DFT results

Mn3Ge(111) (space group Pm-3m), slab thickness = 10.4 Å by DFT-PBEsol (remark: doubtful) -> net spin moment 1.3 μB per atom
ordered W0.5Mo0.5Si2(010) (space group Cmmm), slab thickness = 3.9 Å by DFT-PBEsol -> DOS near E_F (about ±0.2 eV) 1.110 states/eV per atom
Ca2SnPCl3 (space group P4/mmm), neutral chlorine monovacancy (next to 2 Ca and 2 Sn), 28-atom cell, μ_i = μ_i(pure element) by DFT-PBE -> energy of formation 2.9 eV
Mg4CoNi (space group C222) by EAM (force field) (remark: doubtful: it relaxed to a cell whose proportions differ from the given one's by over 8%) -> atomic volume 19 A^3/atom
PtGeSe(100) (space group Pca21), slab thickness = 12.0 Å by DFT-PBEsol -> workfunction 4.9 eV
orthorhombic palladium monosilicide, neutral silicon monovacancy, cell size N_atoms = 32 by DFT-PBEsol -> DOS near E_F (about ±0.4 eV) 0.251 states/eV per atom
nickel monoaluminide, film, in (110) orientation,, film thickness ~8 Å by revPBE -> workfunction 4.6 eV
TiNbN2(001) (space group I41/amd), slab thickness = 4.3 Å by DFT-PBEsol -> workfunction 3.0 eV